## Ti2NbIr9 [P-3m1]
TPSS results
remark: doubtful: it includes the strain energy of another functional's geometry
energy of mixing from TiIr3 and NbIr3 in the Pm-3m structure: -8.191 meV/atom